DFT results

## VRuPtNi (Pmmm), Ti substitutional on vanadium, sublattice concentration 1/8
PET-OMat-S (machine-learned potential) results
substitution energy E_sub: -1.11 eV

## SnSi2N4 (Pm), Cr substitutional on Si (site 3 of 4), sublattice concentration 1/8
MS2 results
net magnetic moment of the simulation cell (spin only): 2 Bohr magnetons
maximum atom-resolved spin moment: 1.734 Bohr magnetons

## Au2AgInSb(11-20) surface (P3m1), 8.6-Å-thick slab
MS-PBEl results
remark: doubtful: it includes the strain energy of another functional's geometry
surface energy per unit area: 0.49 J/m²

## CdHg3STe3 (Pmm2), Ga substitutional on Cd, sublattice concentration 1/4
r2SCAN results
lattice constant a: 4.497 Å
b-axis lattice constant: 4.590 Å
cell length c: 12.71 Å
average nearest-neighbor distance at the 4-coordinate dopant site: 2.508 Å
relative change in volume per atom: -0.334 %

## Sc2NiIn (P4/mmm)
r2SCAN results
lattice constant a: 3.213 Å
cell length c: 7.350 Å
volumetric mass density: 5.764 g/cc
avg. NN distance rNN: 2.835 Å
minimum interatomic distance: 2.737 Å

## HfCu8In3 (P3m1)
r2SCAN+SOC results
electronic DOS in a window of about ±0.4 eV centered on the Fermi energy: 0.313 states/eV per atom

## CsVCl6 (F-43m)
r2SCAN results
theoretical electronic band gap: 1.12 eV

## Cs2SO3 (P-3m1)
r2SCAN results
volume: 23.6 Å3/atom

## Ca2LaGa6 (P6/mmm)
HSEsol results
electronic DOS in a window of about ±0.2 eV centered on the Fermi energy: 0.400 states/eV per atom

## Sr4RuFeO8 (Cmmm), neutral native O interstitial, supercell size: 28 atoms
LDA results
electronic DOS in a window of about ±0.4 eV centered on the Fermi energy: 0.398 states/eV per atom
spin polarization P close to the Fermi level: -7.31 %
net magnetic moment of the simulation cell (spin only): 13.29 Bohr magnetons
maximum atom-resolved spin moment: 3.414 Bohr magnetons

## Ni3InAl2 (P4/mmm)
PET-OMat-S (machine-learned potential) results
formation energy per atom: -0.46 eV per atom

## Cs2MoOBr5 (I4mm), (100) surface, 7.5 Å film
PBEsol results
magnetization M: 0.11 μ_B/atom